* Si-I, Os<sub>i</sub>, charge 0, spin 1, about Td symmetry, nucleus: Si with 4 Si at 2.35 to 2.39 Å and 1 Os at 2.71 Å, 2.71 Å from the atom with the most spin, mean of 6 alike: HSE (remark: rough, as it's sensitive to the k-mesh; the isotropic part lacks core polarization) Fermi-contact hyperfine coupling a for silicon-29 6.52 MHz, anisotropic ²⁹Si hyperfine constant b (A∥ = a + 2b) 0.48 MHz
* 4H-SiC (P63mc), interstitial N, 4H polytype, charge 0, spin 1/2, about Cs symmetry, nucleus: Si with 1 N at 1.71 Å and 3 C at 1.84 to 1.91 Å, 2.52 Å from the atom with the most spin, mean of 2 alike: HSE (remark: the isotropic part lacks core polarization) Fermi-contact hyperfine coupling a for silicon-29 -75.3 MHz, anisotropic ²⁹Si hyperfine constant b (A∥ = a + 2b) -4.43 MHz
* β-Si<sub>3</sub>N<sub>4</sub> (P6<sub>3</sub>/m, #176), B<sub>Si</sub>, charge 0, spin 1/2, about Cs symmetry, nucleus: Si with 4 N at 1.73 to 1.75 Å, 4.13 Å from the atom with the most spin, mean of 2 alike: r2SCAN on HSE06 geometries (remark: the isotropic part lacks core polarization) Fermi-contact hyperfine coupling a for silicon-29 1.75 MHz, anisotropic ²⁹Si hyperfine constant b (A∥ = a + 2b) -0.19 MHz
* quartz (SiO<sub>2</sub>) (P3<sub>2</sub>21, #154), (C<sub>Si</sub>–Ge<sub>Si</sub>) defect complex, charge +1, spin 1/2, about C1 symmetry, nucleus: Si with 4 O at 1.61 to 1.62 Å, 4.17 Å from the atom with the most spin: PBEsol on HSE06 geometries (remark: the isotropic part lacks core polarization) Fermi-contact hyperfine coupling a for silicon-29 1.54 MHz, anisotropic ²⁹Si hyperfine constant b (A∥ = a + 2b) -0.18 MHz
* Si<sub>2</sub>N<sub>2</sub>O (Cmc2<sub>1</sub>, #36), (C<sub>N</sub>–Vac<sub>O</sub>) defect complex, charge +2, spin 1/2, about C1 symmetry, nucleus: Si with 1 O at 1.62 Å, 2 N at 1.71 to 1.75 Å and 1 C at 1.80 Å, 1.8 Å from the atom with the most spin: r2SCAN on HSE06 geometries (remark: the isotropic part lacks core polarization) Fermi-contact hyperfine coupling a for silicon-29 39.7 MHz, anisotropic ²⁹Si hyperfine constant b (A∥ = a + 2b) -1.18 MHz